DFT results

| Crystal | Space group | Case | Theory | Result |
|---|---|---|---|---|
| Cd2Hg2ZnSe5 | Cm | - | Stillinger-Weber (force field) | volume 26.8 Å³ per atom |
| Cs3TlF4 | R3m | -1% (0001) biaxial strain | RS-DDH | calculated smallest direct gap 7.487 eV |
| Zr2PtPd | Cmmm | - | DFT (r2SCAN) | density 10.87 g/cm³; mean distance to the nearest neighbour 2.903 Å; lattice constant a 5.944 Å; lattice constant b 7.077 Å; lattice constant c 3.514 Å; mean distance from the Zr site to its 12 nearest neighbours 3.016 Å |
| KAgZn3S3O | Cm | - | hybrid DFT (HSE06) | mean distance from O to its 2 nearest neighbours 1.964 Å; mean distance from S to its 2 nearest neighbours 2.327 Å |